{"compound": "interstitial hydrogen near the interface of an Al2O3 layer on In-terminated InP(001)", "system": "6.1 Å into the InP from interface 2, the lower cation-terminated (001) face of InP against Al2O3, bonded to 1 P at charge +1, bonded to 1 In at charge -1", "method": "r2SCAN meta-GGA", "remark": "one site in one model; one charge is only metastable; the same calculation in HSE06 missed its lab check", "Et − Ev (+1/0), InP [eV]": 1.20}
{"compound": "interface-adjacent H interstitial at the coherent In0.5Ga0.5As/InP(001) heterointerface", "system": "7.0 Å from interface 1 on the InP side, binds 1 P when charged +1 and 1 In when charged -1", "method": "HSE06 hybrid DFT", "remark": "one site in one model; one charge is only metastable; its depth differs with its charge; this method missed its lab check", "Et − Ev (+1/-1), InP [eV]": 1.30, "depth of the (+1/-1) level below the InP conduction band minimum [eV]": 0.02, "Et − Ev (0/-1), In0.5Ga0.5As [eV]": 0.52, "depth of the (0/-1) level below the In0.5Ga0.5As conduction band minimum [eV]": -0.01, "Et − Ev (0/-1), InP [eV]": 0.99, "depth of the (0/-1) level below the InP conduction band minimum [eV]": 0.34}